First-principles data

formula	symmetry	case	method	remark	result
aqueous cleavage of the In-O bond of In(OH)2(H2O)-OZn(OH)(H2O)2 (a cluster model of an oxide of In, Ga, Zn or Sn, such as IGZO or ITO) by HCl	-	3 further explicit waters, etchant at 1 mol/L, its parts already together, a path on which the metal first binds the new group	ωB97M-V/C-PCM//B3LYP-D4	this method missed its lab check; the metal has fewer neighbors than in many solids, so may react far more easily than its film; the metal may hold too few waters; ωB97M-V's barriers on metals are below measured ones; forms with a further bridge, which can be much lower, were left out	Gibbs free energy barrier at 25 °C (largest rise from the reactants or any preceding minimum) 35.6 kJ mol⁻¹; log10 of the per-bond transition state theory rate in s⁻¹ at 25 °C with 1 M preformed etchant complex 6.6
Si(001) with an overlayer of SiO₂ (model 3)	-	Si dangling bond (backed by three Si, a centre of the Pb family) with N in place of the Si (charge 0; 1.1 Å into the Si from the interface; nearest its centre are N at 0.0 Å, Si at 1.8 Å and Si at 1.8 Å) in a stack	PBEsol on HSE06 geometries	atoms' shifts narrowly missed their lab check; one small model of the interface	defect-induced ΔEB(Si 2p) (initial state, one atom 1.8 Å from the defect center, lower of 2 distinct values there) 0.51 eV; initial-state Si 2p BE shift due to the defect for the atom with the higher of 2 distinct values 1.8 Å from its center 0.82 eV; defect-induced Si 2p core-level binding-energy shift without final-state effects, for an individual atom 1.9 Å from the defect centre 0.79 eV; defect-induced O 1s core-level binding-energy shift without final-state effects, for an individual atom 2.7 Å from the defect centre 0.14 eV; defect-induced O 1s core-level binding-energy shift without final-state effects, for an individual atom 3.0 Å from the defect centre 0.16 eV; initial-state ΔBE(Si 2p) due to the defect (avg. of 2 atoms, lower ΔBE of 2 site types 3.4 Å from defect center) -0.12 eV
clean (100) surface of cubic TaN after uptake of 2.6 F atoms/nm²	-	0.77 nm² cell	RPBE//r²SCAN+rVV10	the starting surface has a lower form	work function 4.18 eV; Φ(modified) − Φ(unmodified) 1.24 eV
elementary step CH₃C* → CH₃* + C* on the Mo/N termination of β-Mo₂N(001)	-	-	harmonic transition-state theory on optB88-vdW//rev-vdW-DF2	the same calculation in rev-vdW-DF2 missed its lab check on barriers	log10(k1/s⁻¹), forward step, T = 200 °C 6.0; log10(k1/s⁻¹), forward step, T = 300 °C 7.4; log10(k1/s⁻¹), forward step, T = 400 °C 8.4; log10 of the backward rate constant in site⁻¹ s⁻¹ at 300 °C and unit coverages 4.8
complex of Co(CH₃)Cl with Al(CH₃)₂Cl formed when CoCl₂ and Al(CH₃)₃ exchange ligands in the gas phase	-	quartet	ωB97X-D3(BJ)	-	r(Al–Cl) for the bond made in the reaction 2.30 angstrom; Mayer bond order for the aluminum–chlorine bond established in the course of the reaction 0.60
the gas-phase ion-pair formation e⁻ + PH2(CF3) → PH2⁻ + CF3⁺ + e⁻	-	-	PBE0-D3(BJ)//ωB97X-D3(BJ)	not checked against measurements	0 K thermochemical threshold energy 10.86 eV
gas-phase dissociation Ir(acac)(chd) → Ir(chd) + acac	-	acac: acetylacetonato, chd: 1,3-cyclohexadiene	ωB97M-V//ωB97X-D3(BJ)	not checked against measurements	bond dissociation energy at 0 K 5.23 eV
α-quartz silica	P3₂21	Sn replacing Si neighboring an O self-interstitial, charge +2, spin 1, about C1 symmetry	PBEsol on HSE06 geometries	-	total oxygen spin population 1.98 electrons; total silicon spin population 0.03 electrons; total tin spin population 0.00 electrons
InP (F-43m) with C on 1.56% of the P sites (3.1×10²⁰ cm⁻³)	-	periodic array of neutral dopants, at the undoped r2SCAN+rVV10 lattice, no spin-orbit coupling	r²SCAN	not checked against measurements	number of delocalised holes introduced per dopant 1
orthorhombic HfO2(100) on amorphous SiO2	-	Si atom (bonded to 4 O at 1.58 to 1.62 Å; 6.0 Å from the defect's centre; 3.4 Å into the amorphous SiO2 from the interface) at interstitial O (charge 0; 6.2 Å into the amorphous SiO2 from the interface) in a stack	HSE06 ΔSCF	atoms' shifts narrowly missed their lab check; one small model of the interface; the frozen core made Si's shifts 12% too large in test molecules	Si 2p core-level shift relative to the same atom in the defect-free structure 0.00 eV
the gas-phase dissociation AlMe2(CH2tBu)⁻ → AlMe(CH2tBu) + CH3⁻	-	-	ωB97M-V//ωB97X-D3(BJ)	not checked against measurements; the ion is at best metastable	dissociation energy at 0 K 3.45 eV
gaseous W(CO)5(PF3)	-	-	PBE0-D3(BJ)	-	shortest W-C distance, centre to ligand 2.033 angstrom; largest W-C separation between central W and a ligand C 2.043 angstrom; central-atom-to-ligand W-P distance 2.370 angstrom; intrinsic atomic orbital (IAO) charge of the central W atom 0.04 e; central-atom W charge from Bader charge analysis 1.41 e
HfO2	Pca21	interstitial H, charge 0, spin 1/2, about C1 symmetry, nucleus: Hf with 7 O at 2.04 to 2.32 Å and 1 H at 2.30 Å, 2.3 Å from the atom with the most spin	HSE	this charge is never the stable one; the electron may be partly the host's own	spin density integrated over the atom's Voronoi cell 0.079 electrons; p-orbital spin population in the atom's PAW sphere 0.001 electrons; d-orbital spin population in the atom's PAW sphere 0.079 electrons
SiH(CH₃)₃ + OH → SiH(CH₂)(CH₃)₂ + H₂O TS (abstraction, gas phase)	-	doublet path	ωB97X-D3(BJ)	-	breaking C–H bond length 1.19 angstrom; bond order (Mayer) of the C–H bond undergoing cleavage 0.70; O-H distance (forming bond) 1.37 angstrom; Mayer bond order of the forming O-H bond 0.35
the reaction MoO2(CH3)Cl* → MoO2Cl* + CH3* on Mo(321)	-	-	optB88-vdW//rev-vdW-DF2	this method puts whole depositions too far uphill	reaction energy with each species adsorbed separately -0.68 eV
beta-silicon nitride	-	B replacing Si neighboring a vacant N site, charge -1, spin 1/2, on the N site with 3 Si at a mean 1.73 Å, about Cs symmetry, nucleus: N with 3 Si at 1.71 to 1.78 Å, 1.78 Å from the atom with the most spin	r²SCAN on HSE06 geometries	this charge is never the stable one; in a test radical the isotropic part was over 25% off the all-electron value	¹⁴N Fermi contact hyperfine constant 16.5 MHz; dipolar hyperfine coupling T of ¹⁴N (A∥ = A_iso + 2T) 0.96 MHz
cubic CoSi (cobalt monosilicide)	P2₁3	Ni replacing Co	r²SCAN + defect scattering theory	not checked against measurements; only the initial slope, as a whole at.% may add far less; may not be converged with the cell's size	specific residual resistivity (dilute limit) 65.4 μΩ cm per at.%
reaction MoH(Cp)* → MoH* + (Cp)* on Si-terminated hexagonal MoSi2(10-11)	-	-	harmonic transition-state theory on rev-vdW-DF2	this method missed its lab check on barriers; the saddle has no imaginary mode on a rigid slab	log10(k1/s⁻¹), forward step, T = 200 °C -15.2; log10(k1/s⁻¹), forward step, T = 300 °C -10.3; log10(k1/s⁻¹), forward step, T = 400 °C -6.8; log10 of the backward rate constant in site⁻¹ s⁻¹ at 300 °C and unit coverages 9.7
TiO₂ anatase	-	(112) film at 0% biaxial strain, space group I41/amd, the ideal anatase cell's axes a ≤ b	GGA-PBEsol	not checked against measurements	lattice parameter along the a axis 3.770 angstrom; lattice parameter b 3.770 angstrom; lattice constant c 9.553 angstrom; unit-cell volume per formula unit (V/Z) 33.94 Å3
cubic Al₃Zr (zirconium trialuminide)	Pm3̄m	Al self-interstitial	RPBE	the same calculation in r2SCAN missed its lab check on diffusion in compounds	diffusion barrier 0.09 eV; activation enthalpy of diffusion, ΔHf + ΔHm, at stoichiometry and 300 °C 3.30 eV
slab of Si₀.₅Ge₀.₅(100)-(2×1) with each dimer atom's dangling bond saturated by one H and a further 1.6 O atoms adsorbed per nm²	-	removal of one surface atom as SiO(g), 1.23 nm² cell	r²SCAN+rVV10	not checked against measurements; a rebuilt layer, which a real surface needn't reach; an upper bound; one random arrangement of the alloy	lowest-energy removal cost among the sites examined, any ligands taken off the surface 4.68 eV
alpha-Al2O3	R-3c	Hf on Al's site, neutral, 1 unpaired electron, 1e20 defects/cm³, averaged over directions	r²SCAN + T-matrix and Boltzmann transport	this method missed its lab check; leaves out scattering by the defect's spin or reorientation; may not be converged in the phonon mesh	κ_lat at 300 K with the defects modeled as pure mass disorder 28.0 W/(m K); lattice thermal conductivity at 300 K with defect scattering from force-constant changes only 35.4 W/(m K)
H interstitial in amorphous In-Ga-Zn-O (In:Ga:Zn = 5:1:6)	-	-	HSE	a learned potential made the glass; not checked against measurements; in r2SCAN it would probably ionise first at some sites	σ of the lowest single-hop Em over sites (H transfer from metal to metal, charge -1) 0.37 eV
GaN (gallium nitride)	-	S replacing N neighboring a N self-interstitial, charge 0, atom: S with 1 N at 1.64 Å and 2 Ga at 2.15 to 2.16 Å, part of the defect	r²SCAN	-	ground-state Bader charge of S -0.17 e